{"formula": "one added water molecule (whole or as two hydroxyls) in amorphous Ga-Zn oxide (Ga:Zn = 1:5)", "case": "at a site beside a void where it rests at charge 0 as two hydroxyls, with O bonded to Ga at 1.83 Å, Zn at 1.89 Å, and O bonded to Zn at 1.97 Å, Zn at 2.07 Å", "xc": "DD-PBE0", "remark": "a learned potential made the glass; not checked against measurements, and a related check on crystals missed; one site in one model; includes a lasting rearrangement of the glass", "reaction energy for dissociation of the molecule into two hydroxyls [eV]": -0.06}
{"formula": "amorphous SiO2 with 4.1 OH per nm²", "case": "O atom (in C6H15O3Si; bonded to C and Si; one of 2 alike) of the adsorbed product of the step O-H* + Si(OEt)4 → O-Si(OEt)3* + EtOH, coverage 0.69 per nm²", "xc": "r2SCAN+rVV10", "remark": "one small patch, and a learned potential made the glass; the surface is metastable, as it has a lower form; the product may have lower forms", "O-C bond distance [angstrom]": 1.44, "O-Si bond distance [angstrom]": 1.62, "vertical offset Δz from the highest non-H atom of the pre-adsorption surface [angstrom]": 1.5}
{"formula": "pristine Si(001)(2×1)", "case": "band of the wag of SiH2 bonded to C and Si (mixed with the C-Si stretch of SiH2 bonded to C and Si; one mode per cell) at the reacting site after the step Si2H6(g) → Si2H5* + H* (at the two atoms of one dimer (bare Si and bare C)), cell area 2.4 nm²", "xc": "r2SCAN+rVV10", "remark": "the product may have lower forms", "assigned motion's contribution to the vibrational band [%]": 32}
{"formula": "antiperovskite PbSc3B", "case": "relaxed using the r2SCAN functional", "xc": "r2SCAN meta-GGA", "product of bulk resistivity and electron mean free path, ρ₀λ, for constant mean free path [×10⁻¹⁶ Ω m²]": 69.6}
{"formula": "surface step CH3NC(CH2)NCH3* + O* → CH3NC(CH2)NCH2* + OH* on the (10-11) face of ruthenium", "xc": "optB88-vdW//rev-vdW-DF2", "remark": "the same calculation in rev-vdW-DF2 missed its lab check", "activation energy E_a (reference: reactants adsorbed separately) [eV]": 1.36}
{"formula": "freestanding (001)-oriented tetragonal HfO2 (P42/nmc) thin film with a thickness of 5 cation layers", "case": "Miller indices referred to a 3.6 × 3.6 × 5.2 Å cell, clean surface", "xc": "r2SCAN+rVV10", "remark": "this method missed its lab check; it may have no barrier to the lower form; only metastable", "percent change in the distance between cation planes 1 and 2 with respect to the bulk (counting inward from each surface and averaging the two) [%]": 1.8, "percent change in the distance between cation planes 2 and 3 with respect to the bulk (counting inward from each surface and averaging the two) [%]": 1.1}
{"formula": "InCp adsorbed on hydroxylated α-Al2O3(0001), with 15.3 bridging OH per nm²", "case": "molecularly adsorbed at 0.73 per nm²", "xc": "HSE06-D3//r2SCAN+rVV10", "remark": "not checked against measurements", "adsorption energy, negative when adsorption is favourable [eV]": -0.68}
{"formula": "amorphous InGaZnO4 (cooled at 3 K/ps)", "case": "O atom (neighbours Ga at 1.85 Å (which has 3 O), Ga at 1.93 Å (4 O), Ga at 1.94 Å (4 O); 3.0 Å from the defect) at an O vacancy (charge +1; the missing O was bonded to 1 In and 2 Ga; nearest metals Ga at 1.8 Å, Ga at 2.0 Å, In at 2.5 Å, In at 3.2 Å and Ga at 3.7 Å)", "xc": "r2SCAN meta-GGA", "remark": "a learned potential made the glass; this form is never the stable one in HSE06", "spin-up minus spin-down s-electron count in the atomic PAW sphere [electrons]": 0.004, "p-orbital spin population in the atom's PAW sphere [electrons]": 0.048}
{"formula": "gas-phase reaction Zn(NHMe)2 → ZnH(NHMe) + HN=CH2", "xc": "transition-state theory on ωB97M(2)//PBE0-D3(BJ)", "remark": "not checked against measurements", "log10(k∞/s⁻¹) at 200 °C": -7.6, "log10(k∞/s⁻¹) at 300 °C": -4.0, "log10(k∞/s⁻¹) at 400 °C": -1.4}
{"formula": "gas-phase reaction W(NH2)6 → W(NH2)5 + NH2", "xc": "a collision-limit estimate on CCSD(T)//PBE0-D3(BJ)", "remark": "not checked against measurements", "log10(k∞,max/s⁻¹) at 200 °C": -4.0, "log10(k∞,max/s⁻¹) at 300 °C": 0.2, "log10(k∞,max/s⁻¹) at 400 °C": 3.2}
{"formula": "surface reaction Ni(CO)4(ads) → Ni(CO)3(ads) + CO(ads) on Ni/Si-terminated NiSi(111) with preadsorbed Si at a coverage of 5.2 nm⁻²", "case": "surface cell area 1.16 nm²", "xc": "harmonic transition-state theory on optB88-vdW//rev-vdW-DF2", "remark": "the same calculation in rev-vdW-DF2 missed its lab check on clean surfaces' barriers; the surface itself rearranges; an adsorbed state may be short-lived; the barrier may be far too high, as the top wasn't joined to the reactant; no saddle, as the path falls straight to the products", "log10 of the forward rate constant in s⁻¹ at 200 °C": 12.9, "log10 of the forward rate constant in s⁻¹ at 300 °C": 13.1, "log10 of the forward rate constant in s⁻¹ at 400 °C": 13.1}
{"formula": "a free-standing (01-11) film of 6 cation layers cut from hexagonal (P-3m1) La2O3", "case": "indexed on a 3.9 × 3.9 × 6.1 Å cell, 2×1 cell, with 1 H2O taken up on each face per 55 Å² cell", "xc": "PBEsol on r2SCAN+rVV10 geometries", "remark": "not checked against measurements; sensitive to the arrangement of H", "magnitude of the vacuum-level offset between the two faces [eV]": 0.00}
{"formula": "gas-phase reaction BCl2(SH) → BCl2 + SH", "xc": "ωB97M-V//PBE0-D3(BJ)", "remark": "not checked against measurements", "BDE_298 [kJ mol⁻¹]": 445.1, "ΔG_rxn at 298 K and 1 bar [kJ mol⁻¹]": 399, "ΔG_rxn at 500 K and 1 bar [kJ mol⁻¹]": 367, "ΔG_rxn at 700 K and 1 bar [kJ mol⁻¹]": 336}
{"formula": "the gas-phase dissociation MoCp(allyl)(CO)2 → Mo(allyl)(CO)2 + Cp", "xc": "ωB97M-V//ωB97X-D3(BJ)", "remark": "not checked against measurements; a ground state's spin is unsure", "bond dissociation energy D_0 [eV]": 4.86}
{"formula": "gaseous Mg(iPr)", "case": "name: isopropylmagnesium", "xc": "ωB97M-V//ωB97X-D3(BJ)", "remark": "not checked against measurements", "adiabatic electron affinity E_ea [eV]": 0.90}
{"formula": "the reaction TiBr4* + SiH3* → TiBr3* + SiH3Br* on Si-terminated C54-TiSi2(111)", "xc": "harmonic transition-state theory on r2SCAN+rVV10//rev-vdW-DF2", "remark": "the same calculation in rev-vdW-DF2 missed its lab check on barriers; a pose with a barely broken bond is lower", "log10 of the reverse rate constant in s⁻¹ at 300 °C, per site at unit coverages": 9.0}
{"formula": "inverse perovskite InSc3C", "case": "relaxed using the r2SCAN functional", "xc": "LAK + Boltzmann transport with a constant mean free path", "remark": "the same calculation in r2SCAN missed its lab check; its Fermi surface is small, so slight doping could change this greatly", "apparent charge-carrier density from the modulus of the mean Hall constant at 295 K [×10²² cm⁻³]": 0.0503, "Hall-effect mobility at 295 K per nm of carrier mean free path [cm²/Vs]": 6.75}
{"formula": "AlN (wurtzite), Sc content 8.33% of cation sites", "case": "(0001)-oriented film at -1% biaxial strain, single Al44Sc4N48 special quasirandom structure, lowest unconstrained polarization-switching path found for 48 formula units", "xc": "HSE06 on r2SCAN+rVV10 geometries", "remark": "not checked against measurements", "polarisation switching barrier [meV per formula unit]": 82.6}
{"formula": "adsorbed SiHF2 on Co/Si-terminated CoSi2(110)", "xc": "rev-vdW-DF2", "shortest Si–Co bond length between adsorbate and surface [angstrom]": 2.24, "shortest adsorbate-surface Si-Si bond length [angstrom]": 2.34, "shortest H–Co bond length between adsorbate and surface [angstrom]": 1.59, "F–Si bond length in the adsorbate [angstrom]": 1.60, "Si–H bond length in the adsorbate [angstrom]": 1.70}
{"formula": "an adatom of N on free-standing monolayer 1T-SnS2", "xc": "r2SCAN+rVV10", "remark": "the same atoms are lower as another defect; not checked against measurements", "E^f[D^0] with N2(g) as the reservoir [eV]": 2.69}
{"formula": "gas-phase reaction BH2(CF3) → BH + CHF3", "xc": "transition-state theory on ωB97M-V//PBE0-D3(BJ)", "remark": "not checked against measurements", "log10(k∞/s⁻¹) at 200 °C": -31.6, "log10(k∞/s⁻¹) at 300 °C": -23.7, "log10(k∞/s⁻¹) at 400 °C": -18.1}
{"formula": "acid attack by aqueous H3O⁺ on the silicon nitride model cluster Si(NH2)2F-NH2 with hydrolysis of its Si–N bond", "case": "3 extra explicit H2O, [etchant] = 1 M, associative pathway", "xc": "ωB97M-V/C-PCM//B3LYP-D4", "remark": "this method missed its lab check; in ωB97M-V/SMD it lies below a neighboring minimum, so is no barrier from that side", "ΔG of TS2 vs. separated reactants (H transfer, 25 °C) [kJ mol⁻¹]": -19.5, "free energy of the third transition state (2 hydrogen transfers) relative to the isolated reactants at 25 °C [kJ mol⁻¹]": -20.3}
{"formula": "rock salt AlN with Sc on 58.3% of the cation sites", "case": "stress-free, one quasi-random Sc28Al20N48 cell", "xc": "DFT (PBEsol)", "unit-cell dimension a [angstrom]": 4.317}
{"formula": "WOCl2⁻ + O dissociation channel of electron attachment to an isolated WO2Cl2 molecule", "xc": "PBE0-D3(BJ)//ωB97X-D3(BJ)", "remark": "not checked against measurements", "thermodynamic threshold (T = 0 K) [eV]": 5.05}
{"formula": "gas-phase dissociative ionization e⁻ + SnF4(PMe3) → SnF3(PMe3)⁺ (as loosely held pieces) + F + 2 e⁻", "xc": "r2SCAN-D4//ωB97X-D3(BJ)", "remark": "not checked against measurements", "thermodynamic threshold (T = 0 K) [eV]": 9.96}
{"formula": "interstitial chlorine in amorphous indium zinc oxide (In:Zn = 1:5)", "case": "E_F = E_CBM, μ = ½E(Cl2)", "xc": "HSE06 hybrid DFT", "remark": "a learned potential made the glass; not checked against measurements", "standard deviation of the defect formation energy across sites (q = -1) [eV]": 0.34}
{"formula": "cleavage of the SnCl2(NH2)–Cl bond in gas-phase SnCl3(NH2)", "xc": "ωB97M-V//ωB97X-D3(BJ)", "remark": "not checked against measurements", "bond dissociation energy D_0 [eV]": 3.61}
{"formula": "a-InZnO (In:Zn = 5:1)", "case": "O atom (bonded to 4 In at 2.15 to 2.34 Å), quenched sample no. 2, free of defects", "xc": "HSE06 on r2SCAN geometries", "remark": "such values missed their lab check; a learned potential made the glass", "¹⁷O QCC (C_Q) [MHz]": 3.49}
{"formula": "Mg/Zr co-substituted wurtzite-type AlN with cation fractions x_Mg = 25% and x_Zr = 25% and the dopants successively filling adjacent cation planes normal to [0001]", "case": "Al24Mg12Zr12N48 supercell, zero stress", "xc": "r2SCAN+rVV10", "average effective coordination number of Mg": 3.9, "average bond length of Mg [angstrom]": 2.043, "average effective coordination number of Zr": 3.9, "average bond length of Zr [angstrom]": 2.037, "average effective coordination number of Al": 3.9, "average bond length of Al [angstrom]": 1.935}
{"formula": "F-covered diamond(100) at 2.0 F atoms/nm², starting from the clean (2×1) symmetric-dimer surface", "case": "1.01 nm² surface cell", "xc": "r2SCAN+rVV10", "remark": "r2SCAN+rVV10's magnetism here may be an artefact", "mean Bader charge before modification of surface C bonded to 1 F of the added atoms [e]": -0.04, "mean net atomic charge (Bader) after modification, surface C with 1 added F neighbours [e]": 0.63, "initial mean bond distance to back-bonded C neighbors, intact bonds, for surface C that takes up 1 added F [angstrom]": 1.469, "d_bb(C–C), mean over intact back bonds, after modification, surface C bonded to 1 added F [angstrom]": 1.557}
{"formula": "gas-phase dissociative electron attachment e⁻ + BH2(SiMe3) → BH2⁻ + SiMe3", "xc": "r2SCAN-D4//ωB97X-D3(BJ)", "remark": "not checked against measurements; a ground state's spin is unsure", "thermodynamic threshold (T = 0 K) [eV]": 2.95}
{"formula": "an isolated pair of neutral P and Sr atoms", "case": "lowest electronic state found, head-on collision, by centre-of-mass energy", "xc": "scalar-relativistic PBE0", "remark": "not checked against measurements", "classical turning point at 1000 eV [angstrom]": 0.523, "classical turning point at 3000 eV [angstrom]": 0.3458}